First-principles data

[HSE06 (relaxed in HSE06)] nitrogen substituting for oxygen in amorphous gallium zinc oxide with Ga:Zn = 1:5, on a fourfold-coordinated O site with Zn neighbors at 1.82, 2.05, 2.12 and 2.18 Å in the defect-free host (remark: a learned potential made the glass; not checked against measurements, and a related check on crystals missed; one site in one model): incorporation energy of ½N2 into the O vacancy (initial charge 0, final charge -1, Fermi energy at the CBM, negative if exothermic) = 0.29 eV, incorporation energy of ½N2 into the O vacancy (initial charge +2, final charge -1, Fermi energy at the CBM, negative if exothermic) = -0.24 eV
[LAK on r2SCAN geometries] amorphous InGaZnO4 (cooled at 3 K/ps), In atom (bonded to 4 O at 2.02 to 2.18 Å), defect-free, quenched sample 2 (remark: such values missed their lab check, which had only other elements; a learned potential made the glass): C_Q (e²qQ/h) of ¹¹⁵In = -405 MHz